Calculated properties

According to DFT-PBEsol, HfO₈Si₂Sn (I4̄m2) (remark: without LO-TO splitting) has a highest Γ-point phonon frequency of 999 cm^-1.
According to MACE-MPA-0 (machine-learned potential), Ag₇NaO₄ (R3̄m) (remark: without LO-TO splitting) has a highest Γ-point phonon frequency of 493 cm^-1.